Computed values

BaMnF4 (barium manganese fluoride) [Cmc2_1], Ni-on-Mn substitution (Ni_{Mn}), on 1 of 4 sublattice sites by HISS (remark: not the ground state) → calculated widest gap in the density of states around EF 5.741 eV, calculated electronic gap between occupied and empty levels 5.741 eV, net spin magnetisation per cell 17 μ_B, highest spin moment of any atom 4.443 μ_B
Zn6Se5Te [Cm], As-on-Se substitution (As_{Se}) (site 3 of 5), on 1 of 15 sublattice sites by HSE06 hybrid DFT → calculated widest gap in the density of states around EF 1.810 eV, calculated electronic gap between occupied and empty levels 0.000 eV